Computed values

r²SCAN gives an O atom (bonded to 2 Ga and 1 Zn at 1.86 to 1.92 Å) in gallium zinc oxide (amorphous, 1 Ga per 1 Zn) (defect-free quenched configuration #2) (remark: such values missed their lab check; a learned potential made the glass) a ¹⁷O quadrupole coupling C_Q (eQV_zz/h) of 5.23 MHz and an EFG asymmetry parameter η of 0.84.
r2SCAN on PBEsol geometries gives oxygen atoms inserted at random interstitial positions in tetragonal Al3 Ru2 [I4/mmm, No. 139] (defect-to-lattice-site ratio 3.0:100) an approx. Al share of PDOS(EF) of 8 %, an approx. Ru share of PDOS(EF) of 90 % and an approx. O share of PDOS(EF) of 1 %.
HSE06 ΔSCF on r2SCAN geometries gives an O atom (neighbours Ga at 1.90 Å (which has 3 O), Ga at 1.90 Å (4 O), Zn at 2.01 Å (4 O); 2.37 Å from the defect) at an O vacancy (charge 0; the missing O was bonded to 1 Ga and 3 Zn; nearest metals Zn at 2.1 Å, Zn at 2.1 Å, Zn at 2.5 Å, Ga at 2.6 Å and Ga at 3.1 Å) in amorphous oxide with a metal composition of In:Ga:Zn = 1:3:6 (remark: not checked against measurements; a learned potential made the glass) an O 1s core-level binding energy shift relative to the O average in the defect-free film of 0.46 eV.
transition-state theory on r2SCAN+rVV10 predicts that the reaction O-H* + HfCp2Me2 → O-Hf(C5H5)Me2* + CpH (HfCp2Me2 = bis(cyclopentadienyl)dimethylhafnium) on a-Al2O3 with an OH site density of 7.2 sites/nm² (cell footprint 1.11 nm², gas pressure set to 10 Pa) (remark: this method missed its lab check on sticking probabilities; a lower path may exist; includes a surface proton's move; one patch of a glass that a learned potential made; the slab has a lower form; with estimated vibrations) has a log10 of the site-normalized net reaction rate in s⁻¹ at 150 °C, with competing channels neglected of -0.7, a log10 of the site-normalized net reaction rate in s⁻¹ at 250 °C, with competing channels neglected of -1.1, a log10 of the site-normalized net reaction rate in s⁻¹ at 350 °C, with competing channels neglected of -1.4 and a log10 of the site-normalized net reaction rate in s⁻¹ at 450 °C, with competing channels neglected of -1.6.
PBEsol + a Boltzmann size-effect model gives hcp rhenium [P6_3/mmc, No. 194] ((11-20) surface orientation, [0001] transport direction, no grain boundaries, purely diffuse surface scattering) (remark: not checked against measurements; the lattice has imaginary phonons at 295 K in one or more functionals) an electrical resistivity at T = 295 K for a square cross-section interconnect line with 5 nm width of 18.0 micro-ohm cm, an electrical resistivity at T = 295 K for a square cross-section interconnect line with 10 nm width of 13.8 micro-ohm cm and an electrical resistivity at T = 295 K for a square cross-section interconnect line with 20 nm width of 11.6 micro-ohm cm.
HSE06-D3//r2SCAN+rVV10 predicts that SiMe3Cl adsorbed on α-quartz SiO2(0001) with 9.7 geminal silanols per nm² (molecular adsorption, coverage 0.70 nm⁻²) (remark: the same calculation in r2SCAN+rVV10 missed its lab check) has an adsorption energy (negative if bound) of -0.40 eV.
PBE0-D3(BJ)//ωB97X-D3(BJ) predicts that the gas-phase ion-pair formation e⁻ + AlMe3(NMe3) → AlMe2(NMe3)⁺ + CH3⁻ + e⁻ (remark: not checked against measurements) has a thermochemical threshold at 0 K of 8.30 eV.
GGA-PBEsol gives polar orthorhombic (Pca21) ZrO2 with Y on 3.12% of the cation sites, Sc on 3.12% of the cation sites and compensating vacancies on 1.56% of the O sites (stress-free, one quasi-random Zr30YScO63 cell) (remark: not checked against measurements) a bulk modulus (Voigt–Reuss–Hill average) of 204 GPa and a Hill average of the shear modulus, μH of 96 GPa.